V2ZnN [R-3m, rhombohedral], neutral antisite vanadium on the zinc sublattice, 28-atom supercell, referenced to the pure elements
functional: DFT (LDA)
remark: doubtful: it includes the strain energy of another functional's geometry
defect formation enthalpy ΔH_f: 0.1 eV

LiTiPtGa [P4/nmm]
functional: TM
computed energy gap: 0.0 eV

Sn5As4P [I4/mmm, tetragonal], (100) face, 4.0-Å-thick slab
functional: HISS
computed energy gap: 0.0 eV

Ge5SnSiC [Cm, monoclinic]
functional: WC
average DOS within approximately ±0.4 eV of the Fermi level: 0.159 states/eV per atom

Mo2RuNiSi2 [R3m, rhombohedral], neutral vacancy on the ruthenium sublattice (V_Ru), 24-atom supercell, referenced to the pure elements
functional: BEEF-vdW
remark: doubtful: it includes the strain energy of another functional's geometry
defect formation enthalpy ΔH_f: 0.4 eV

YMn4Si2 [Cmmm], (110) surface, 14.7 Å film
functional: DFT (LDA)
vacuum work function: 5.2 eV

NiCu6Zn [P4/mmm, tetragonal], neutral interstitial hydrogen atom (H_i), 32-atom supercell, referenced to the pure elements
functional: SevenNet-0 (machine-learned potential)
defect formation enthalpy ΔH_f: 0.2 eV

Ca2CuO3 [Immm, orthorhombic], yttrium at the calcium position (Y_Ca), 10% Y substitution
functional: DFT (LDA)
average DOS within approximately ±0.4 eV of the Fermi level: 0.168 states/eV per atom